Calculated properties

With DFT (PBEsol), we obtain for a neutral Va_Ba center in ordered BaZr0.5Ti0.5O3 [Fm-3m] (supercell size: 30 atoms) an average outward relaxation of the first-neighbor shell around the defect of 0.064 Å and a largest host-atom relaxation distance of 0.088 Å. With AM05, we obtain for an In_Au center in Au2Cu [P-3m1] (1 of 18 replaced) a density of states within about 0.4 eV of the Fermi energy of 0.292 states/eV per atom. With PET-MAD-S 1.6 (machine-learned potential), we obtain for a Bi_Hg center in ordered Cd0.5Hg0.25Zn0.25Te [I-4] (1 of 4 replaced) a substitutional energy of 0.87 eV. With r2SCAN meta-GGA, we obtain for P substituting for Sb (next to 1 Cd and 3 Sn) in CdSnSb2 [R3m] (1 in 14) a density of states within about 0.4 eV of the Fermi energy of 0.224 states/eV per atom. Calculations on the FeB-type HfSi (100) surface (10.2 Å thin film) with DFT (PBEsol) yield a density of states within about 0.2 eV of the Fermi energy of 0.515 states/eV per atom. With PET-MAD-S 1.6 (machine-learned potential), we obtain for the ordered Al0.5Ga0.5N (11-20) surface [P3m1] (9.5 Å thin film) a surface energy of 2.17 J/m^2. Calculations on a neutral O_i center in ordered Mg2Ge0.5Si0.5O4 [P3m1] (supercell size: 28 atoms) with DFT (PBE) yield a largest host-atom relaxation distance of 0.873 Å. With r2SCAN meta-GGA, we obtain for vanadium at the zirconium position in ordered Ba0.5Sr0.5Zr0.5Ti0.5O3 [P4_2/m] (1 of 4 replaced) a substitutional energy of 3.08 eV. Calculations on a S_P center (site 3 of 6) in In5AlP6 [Pm] (1 of 12 replaced) with DFT (PBE) yield a length of lattice vector a of 7.246 Å, a unit cell dimension b of 4.175 Å, a unit-cell edge length c of 10.24 Å, an average nearest-neighbor distance at the 4-coordinate dopant site of 2.660 Å and a relative change in mean atomic volume of 1.433 %. Calculations on an In_Si center (site 2 of 4) in ordered Ge0.5SiSn0.5C [P3m1] (1 of 12 replaced) with DFT (PBEsol) yield a density of states within about 0.4 eV of the Fermi energy of 0.169 states/eV per atom. With DFT (PBEsol), we obtain for the ZrSi2-type HfSi2 (100) surface (9.1 Å thin film) a work function Φ of 4.60 eV. As measured, HfSi2 (Cmcm) has a work function of 4.51 eV (298 K). With optB86b-vdW, we obtain for a sheet of 1T-VTe2 (5L) a density of states within about 0.2 eV of the Fermi energy of 0.729 states/eV per atom, an electron spin polarization in an energy window around EF of -4.36 % and a largest local magnetic moment (spin contribution) of 0.588 μ_B.